Crystal; Space group; Functional; Result
Li₂AlBS₄; I4̄, #82; r2SCAN meta-GGA; "ρ 2.15 g/cc; signed distance to the hull of all other phases (positive above) 28 meV per atom; cohesive energy 4.26 eV/atom"
OsIr₃Al₄; R3̄m, #166; the Boltzmann equation for a metal (on r2SCAN's electron-phonon coupling, with PBEsol's spin-orbit correction); "r2SCAN electron mean free path at room temperature, including any spin-orbit correction 80.9 nm; phonon contribution to the electrical resistivity at room temperature at the r2SCAN level, with any spin-orbit coupling (SOC) correction included 2.35 μΩ·cm; r2SCAN resistivity of a square wire of width 8 nm at room temperature, including any spin-orbit correction 23.7 μΩ·cm; Drude momentum relaxation time of electrons at room temperature in r2SCAN, with any spin-orbit coupling correction included 72.4 fs; r2SCAN electrical resistivity anisotropy ratio (max/min, including any SOC correction) 1.15; lowest principal value of ρ_e-ph at room temperature from r2SCAN with any correction for spin-orbit interaction 2.25 μΩ·cm"